Calculated properties

Crystal  Space group  System  Theory  Remark  Result
(CH₃)₂NNH₂(ads) on Ru(0001) at a preadsorbed p-cymene coverage of 0.6 nm⁻²  -  1.59 nm² cell, cymene: p-cymene  r²SCAN+rVV10//rev-vdW-DF2  the same calculation in rev-vdW-DF2 missed its lab check on clean surfaces  binding energy to the surface (negative if bound) -1.75 eV
Ti(HN(CH3)2)(N(CH3)2)Cp(NH) adsorbed on N/Ti-terminated TiN(100)  -  -  rev-vdW-DF2  some starts fell apart, so it may be short-lived  longest Ti-C bond length in the adsorbate 2.50 Å
a-GaZnO (Ga:Zn = 5:1)  -  O atom (bonded to 3 Ga; 3.89 Å from the defect) at an O vacancy (charge +2; the missing O was bonded to 3 Ga; nearest metals Ga at 2.0 Å, Ga at 2.2 Å, Ga at 2.2 Å, Ga at 3.1 Å and Ga at 3.6 Å)  HSE06 on r²SCAN geometries  such values missed their lab check; a learned potential made the glass  NQCC C_Q for ¹⁷O 4.90 MHz
SiH₂I₂ adsorbate on the Si-terminated (011) surface of PtSi (axis setting b < a < c) precovered with 6.3 I atoms per nm²  -  A = 1.58 nm²  r²SCAN+rVV10//rev-vdW-DF2  the same calculation in rev-vdW-DF2 missed its lab check on clean surfaces; the surface itself rearranges; it binds differently on the clean surface  weakening of adsorption relative to the clean surface (positive if weaker) 0.12 eV
clean (0001) surface of AlN with aluminum adatoms in a 2×2 pattern  -  reaction AsH3(g) → AsH2* + H* (dissociative adsorption; AsH2 goes to the Al rest atom and H to the Al adatom) at an adatom and the nearest rest atom (bare Al and bare Al), simulation cell of area 1.00 nm²  r²SCAN+rVV10  this method missed its lab check on barriers; one fragment hasn't reached its own site; other bonds change too  backward energy barrier 1.52 eV
MgZn7Se8  F-43m  interstitial Ar, an ordered alloy  r²SCAN  -  closest argon–magnesium distance, charge state 0 2.48 Å
normal spinel magnesium aluminium oxide  -  Y_Mg  DD-RSH-CAM  a lower state may be missing; a further charge may be stable; this method missed its lab check  lowest stable charge state -1 e
tetragonal GaAlSb₂  P4̄m2  Hf_Al, atomically ordered alloy, each species in equilibrium with its pure elemental phase  HSE06  a hybrid suits this metal reservoir poorly; not checked against measurements  defect formation energy E^f for a mid-gap Fermi level 1.52 eV; lowest-formation-energy charge state at midgap 1 e; formation energy in the +1 charge state with the Fermi level at the valence band maximum 0.97 eV; formation energy in the 0 charge state with the Fermi level at the valence band maximum 1.76 eV
(0001) face of beta-Si₃N₄ carrying 6.0 NH₂ sites and 6.0 NH sites per nm²  -  band of the Si-N stretch of NH2 bonded to Si (mixed with the motion of the slab's own bonds; the lower in wavenumber of 2 such; one mode per cell) at the reacting site after the step Ru(chd)(CO)3 → Ru(chd)(CO)2* + CO (chd = 1,3-cyclohexadiene), simulation cell of 1.5 nm²  rev-vdW-DF2  not checked against measurements; the product may have lower forms  IR band intensity per simulation cell (electric field along the surface normal) 18 km/mol
amorphous In₂O₃  -  In atom (bonded to 5 O; to 6 O without the defect; 3.22 Å from the defect) at interstitial H (charge -1; as a hydroxyl; nearest metals In at 2.5 Å, In at 2.6 Å, In at 2.7 Å, In at 2.8 Å and In at 2.9 Å)  r²SCAN  not checked against measurements; a learned potential made the glass; it may ionize in a larger cell; metals trap two of the electrons, and in HSE06 such forms are almost never as stable as charge +1; includes a lasting rearrangement of the glass; without the cell's charged background, about 0.2 eV higher per unit of positive charge; with the core hole its sign may differ  initial-state In 1s core-level binding energy shift relative to the In average in the defect-free film 0.10 eV; defect-induced initial-state shift in the In 1s binding energy of the same atom -0.05 eV
decomposition of surface-bound CH₃N(CH₃)CHCH₂ to surface-bound N(CH₃)₂ and CH₂CH on aluminum-terminated NiAl(100)  -  -  harmonic transition-state theory on r²SCAN+rVV10//rev-vdW-DF2  the same calculation in rev-vdW-DF2 missed its lab check on barriers  log10 of the rate constant of the forward reaction in s⁻¹ at 200 °C 4.1; log10 of the rate constant of the forward reaction in s⁻¹ at 300 °C 5.9; log10 of the rate constant of the forward reaction in s⁻¹ at 400 °C 7.2; log10 of the reverse rate constant in s⁻¹ at 300 °C, per site at unit coverages -0.4; log10 of the reactive sticking probability at 300 °C 0.0
amorphous In-Ga-Zn-O (In:Ga:Zn = 3:2:1)  -  O atom (bonded to 3 In and 1 Zn at 1.96 to 2.24 Å), quenched sample no. 6, free of defects  HSE06 on r²SCAN geometries  such values missed their lab check; a learned potential made the glass  NQCC C_Q for ¹⁷O -2.20 MHz
amorphous In-Ga-Zn oxide (In:Ga:Zn = 1:3:6)  -  defect-free  HSE06 on r²SCAN geometries  such values missed their lab check; a learned potential made the glass  maximum mean magnitude of the ⁶⁷Zn nuclear quadrupole coupling constant C_Q over 8 quenched samples 25.1 MHz; 1σ variation of the mean ⁶⁷Zn C_Q magnitude across 8 quenched samples 1.4 MHz; average magnitude of the ⁷¹Ga quadrupole coupling constant C_Q, mean of 8 quenched samples 16.8 MHz; average magnitude of the ⁷¹Ga quadrupole coupling constant C_Q, minimum of 8 quenched samples 14.6 MHz; mean size of the quadrupole coupling C_Q of ⁷¹Ga, highest of 8 quenched samples 19.8 MHz; 1σ scatter of the mean absolute C_Q = e²qQ/h of ⁷¹Ga over 8 quenched samples 2.1 MHz
additional S atom in a-Ru₅₀Ta₅₀  -  in one cell, at the most stable site, with nearby atoms Ru 2.26, Ru 2.27, Ru 2.36, Ta 2.36, Ta 2.52, Ta 2.53, Ru 2.63 Å away, without zero-point energy  PBEsol on rescaled r²SCAN geometries  not checked against measurements; a learned potential made the glass  lowest site solution energy per atom referenced to gaseous S₂ in its triplet state -2.11 eV
germanium (space group Fd-3m) with a substitutional vanadium concentration of 1.4×10²¹ atoms/cm³ (3.12 at.%)  -  periodic dopants in charge state q = 0, undoped lattice parameters from r2SCAN, w/o SOC, CB edge taken as Ec(L)  LAK on r²SCAN geometries  not checked against measurements  Fermi level depth below the valence band maximum (undoped host, rigid-band approximation, same hole concentration) 0.486 eV; DOS(EF) of the pristine host under equivalent rigid-band hole doping 4.9e+21 per eV per cm³
surface CoH(PF₃)₄ splitting into CoH(PF₃)₃ and PF₃, all adsorbed, on Co/Si-terminated CoSi(100) precovered with 6.4 Cl per nm²  -  A = 1.56 nm²  rev-vdW-DF2  -  Co–P distance in the transition state, breaking bond 3.04 Å; imaginary frequency of the transition state (magnitude, rigid slab) 49 cm^-1; total net Bader charge of the adsorbed species in the TS geometry 0.30 e; ZPE correction to the forward barrier -0.04 eV
InAs(110) (clean surface)  -  etch step *InBr2 + HBr(g) → *InBr2-Br + H (on 1 Br) (HBr splitting its H-Br bond; once the site has reacted with 2 HBr), in-plane cell area of 1.57 nm²  HSE06-D3(BJ)//r²SCAN+rVV10  its k-points omit Γ, so the gap may be too wide; the reference surface relaxed to a lower form; the site starts with other ligands than the equation's  theoretical electronic gap of the starting thin slab model, counting surface states 2.04 eV; HOMO level of the slab before the etch step (E_vac = 0) -6.08 eV; slab LUMO energy vs. vacuum before the reaction step -4.04 eV
a-InZnO (In:Zn = 2:1)  -  O atom (bonded to 4 In; 2.78 Å from the defect) at an O vacancy (charge +2; the missing O was bonded to 2 In and 2 Zn; nearest metals Zn at 2.1 Å, In at 2.4 Å, Zn at 2.5 Å, In at 2.7 Å and In at 3.2 Å)  HSE06 on r²SCAN geometries  such values missed their lab check; a learned potential made the glass; the sign means little, as η is near 1  NQCC C_Q for ¹⁷O -1.83 MHz
Si DB backed by three O atoms near the Si(110)/SiO₂ interface  -  4.3 Å into the amorphous SiO2 from interface 2, total charge 0, reaction: Si• + H2O → Si-OH + H  HSE06  one path at one site in one model; an end point may not be fully relaxed; more than one step, with one saddle converged; the path dips below its start; not checked against measurements  forward energy barrier 0.24 eV
polar Pca2₁ ZrO₂ with cation-site Sc and anion-site H fractions of 3.12% and 1.56% respectively  -  zero stress, one Zr₃₁ScO₆₃H SQS supercell, best unconstrained minimum-energy path found for switching 32 f.u.  LDA  not checked against measurements; its saddle is one of uniform reversal  polarization reversal barrier 36.3 meV per formula unit
hexagonal Ti₂AlC  P6₃/mmc  vacancy-mediated Pd diffusion, on the Al sublattice, in a pair with one Al vacancy  PBEsol on r²SCAN geometries  not checked against measurements  vacancy–solute binding energy, positive for attraction 0.18 eV
clean Si(100)-p(2×2) with buckled dimers  -  surface Si atom (bonded to 2 Si, and to O of the adsorbate; 0.3 Å below the adsorbate-free surface's top heavy atom; one of 2 alike) beside reacted RuO4 (inserted into a surface Si-Si bond), θ = 0.85 nm⁻²  HSE06 ΔSCF on r²SCAN+rVV10 geometries  its lab check passed, but had no case like this; other products may be lower  Si 2p3/2 BE (vs. E_vac of the adsorbate-free surface, one-point calibration to experiment) 105.23 eV; ΔEB(Si 2p3/2) relative to the substrate line 0.94 eV
4H-carborundum  -  Be_C, 4H polytype, charge -1, spin 1/2, on the quasi-cubic site of C, about Cs symmetry, nucleus: C with 4 Si at 1.86 to 1.90 Å, 3.19 Å from the atom with the most spin, mean of 2 alike  HSE06  -  isotropic ¹³C hyperfine coupling constant 3.20 MHz; ¹³C anisotropic hyperfine parameter b (A∥ = a + 2b) 1.80 MHz; net unpaired spin inside the atomic Voronoi polyhedron 0.013 electrons; l = 0 projected spin population in the atom's PAW sphere 0.001 electrons; PAW-sphere p spin population of the atom 0.007 electrons
Na/Ta co-doped CaTiO₃ perovskite (4 Na replacing Ca and 4 Ta replacing Ti per 8 f.u.)  -  one special quasirandom structure, stress-free, space group P1  r²SCAN+rVV10  not checked against measurements  average length of the bonds to calcium 2.463 Å; shortest Ca bond length 2.313 Å; effective coordination number (ECoN) of Ca 7.8; maximum deviation of calcium from its ideal crystallographic position 0.34 Å; average length of the bonds to sodium 2.529 Å; shortest Na bond length 2.333 Å
InGaAs2  -  recoiling In atom, CuAu-ordered zinc blende structure, bonded to 4 As, 144-atom cell at 0 K, kicked along [-0.52 -0.3 1], 24° from pointing at a bonded neighbour, on a line that passes 1.1 Å from the As atom 2.4 Å ahead  r²SCAN molecular dynamics  not checked against measurements  stored energy of the relaxed damage for a recoil energy of 17.2 eV 5.08 eV
monoclinic HfO2  P21/c  Sc on Hf's site next to a vacancy of O, on the O site with 4 Hf neighbours at a mean 2.20 Å, net spin 0 μB at charge -1 and 1 μB at charge -2  HSE06  the pair isn't bound at some charges; such energies were too low in their lab check  vertical electron photoionization energy of the defect in charge state -2 0.89 eV
Si-H bond breaking by aqueous OH⁻ etchant on silicon (Si(SiH₃)₂(OH)-H cluster model)  -  3 additional explicit H₂O, etchant at 1 mol L⁻¹, associative reaction path  ωB97M-V/SMD//B3LYP-D4  this method missed its lab check  free-energy difference at 25 °C (first intermediate, an adduct, minus separated reactants) 11.8 kJ mol⁻¹; Gibbs free energy of the second intermediate (bond cleaved, new group on the central atom) relative to the separated reactants at 25 °C 27.9 kJ mol⁻¹
(Zn, Zr) co-doped layered hexagonal GaN with 8.33% Zn and 8.33% Zr on the cation sites, layers held flat  -  εxx = εyy = 0% referred to the wurtzite phase's (0001) plane, one SQS realization, Ga₄₀Zn₄Zr₄N₄₈  LDA  not checked against measurements  a-axis length 3.197 Å; c-axis length 4.975 Å
gaseous GaF(OH)  -  name: fluoro(hydroxo)gallium  binary-encounter-Bethe (BEB) theory on Hartree-Fock orbitals with an ωB97M-V threshold  this method missed its lab check  total electron ionization (EI) cross-section maximum 5.42 Å²
amorphous In-Ga-Zn-O (In:Ga:Zn = 5:1:6)  -  O atom (bonded to 3 In and 1 Zn; 2.58 Å from the defect) at an O vacancy with one H 2.5 Å away (charge -1; as H on metal; the missing O was bonded to 3 In; the metals nearest to the vacant site are In at 1.9 Å, In at 2.2 Å, In at 2.4 Å, In at 2.5 Å and Ga at 3.6 Å)  LAK on r²SCAN geometries  such values missed their lab check; a learned potential made the glass; it may ionize in a larger cell; metals trap two of the electrons, and in HSE06 such forms are almost never as stable as charge +1; includes a lasting rearrangement of the glass  NQCC C_Q for ¹⁷O -2.07 MHz
hydroxylated α-Al₂O₃(0001) surface with 15.3 bridging OH groups per nm²  -  band of the O-H stretch of hydrogen-bonded OH bonded to two Al (one mode per cell) at the reacting site after the step O-H* + SiH3(NSi2H6) → O-SiH3* + disilazane, simulation cell of 1.4 nm²  r²SCAN+rVV10  such values missed their lab check in r2SCAN+rVV10; the product may have lower forms  harmonic frequency 3776 cm^-1; vibrational wavenumber in the harmonic approximation with hydrogen exchanged for deuterium 2749 cm^-1
aqueous cleavage of the Si-O bond of SiF-O at a corner of the prism Si6O9, on the edge between its two triangles, whose other corners bear H (a cluster model of SiO2) by OH⁻  -  3 additional explicit H₂O, etchant at 1 mol L⁻¹, associative reaction path  ωB97M-V/SMD//B3LYP-D4  this method missed its lab check; the change with temperature is unreliable  effective activation Gibbs energy at 80 °C (maximum rise above the lowest preceding minimum, reactants included) 57.8 kJ mol⁻¹; lg(k/s⁻¹) per bond from Eyring theory at 80 °C and c(etchant) = 1 mol/L 4.3